Computed values

[PBE] TiPd2Ag (space group Fm-3m): electronic density of states near the Fermi level (within about 0.2 eV) = 0.991 states/eV per atom, avg. Fermi velocity vF = 3.469 10⁵ m/s
[PBE] Hf3ZrC2N2 (space group C2/m), +2.4% biaxial strain in the (001) plane: d_max from Zr to its first coordination shell = 2.380 Å, (001) out-of-plane strain = -1.135 %